Task: estimate the DFT (r2SCAN) result for O interstitial in the interfacial region of Al2O3 on Ga-terminated (001) GaAs (8.1 Å into the GaAs from interface 2, the lower cation-terminated (001) face of GaAs against Al2O3, bonded to 1 As + 1 Ga at charge 0, bonded to 4 Ga at charge -2) (remark: one site in one model; one charge is only metastable; the same calculation in HSE06 missed its lab check).
Answer: ε(0/-2) − E_VBM, GaAs 0.92 eV

Task: estimate the DFT (r2SCAN) result for Ga_As defect close to the pseudomorphic Al0.25Ga0.75As-on-GaAs(001) interface (0.9 Å from interface 1 on the GaAs side, site with 4 Ga neighbors) (remark: one site in one model; one charge is only metastable; not converged with the cell's size; the same calculation in HSE06 missed its lab check).
Answer: ε(+1/0) − E_VBM, GaAs -0.13 eV

Q: What does TASK give for an As vacancy near the interface of pseudomorphic In0.5Ga0.5P on GaAs(001) (4.9 Å into the GaAs from interface 1, at a site bonded to 4 Ga) (remark: one site in one model; the defect moves or rebonds away from this site; not converged with the cell's size; the same calculation in HSE06 missed its lab check)?
A: The ε(-1/-3) − E_VBM, GaAs is 0.79 eV.

Q: What does TASK give for a near-interface Ga vacancy, HfO2 on (110) GaAs (interface 2 (lower GaAs (110) vs HfO2), 3.3 Å into GaAs, site with 4 As bonds) (remark: one site in one model; the same calculation in HSE06 missed its lab check)?
A: The ε(-2/-3) − E_VBM, GaAs is 0.57 eV.